With DFT-r2SCAN, we obtain for the Ag1 Au1(0001) surface in R-3m, #166 a γ_surf of 0.94 J m-2. Calculations on Ba1 F5 Mn1 in P2_12_12_1, #19 with r2SCAN+U (remark: the magnetic order is undecided) yield a maximum local magnetic moment of 3.27 μ_B, a magnetization of 0.47 T and an energy gain of the FM state over the most stable alternative spin configuration of 0.0 meV per magnetic atom. Calculations on Ag1 Cd1 Ga1 Te3 in Cm, #8 with r2SCAN+rVV10 yield a ΔHf of -0.35 eV/atom. With DFT-r2SCAN, we obtain for Mn3 Pd5 in Cmmm, #65 a ΔHf of -0.48 eV/atom.